Simulation summary

| crystal | symmetry | case | theory | result |
|---|---|---|---|---|
| RhPt<sub>2</sub>Zn | R-3m, No. 166 | - | r2SCAN+D3(BJ) | net magnetic moment μ 0.34 Bohr magnetons per atom |
| Mg<sub>3</sub>Sc<sub>2</sub>Ru | P4/mmm, No. 123 | substitutional Ca impurity at the Mg site (next to 12 Mg), substitution level 1/27 | HSE | density of states within about 0.4 eV of the Fermi energy 0.341 states/eV per atom |